Calculated properties

With r2SCAN, we obtain for In₃PSb₂ (space group I4/mmm, no. 139) (-0.8% uniaxial strain along [100]) a volume of 25.8 Å³ per atom.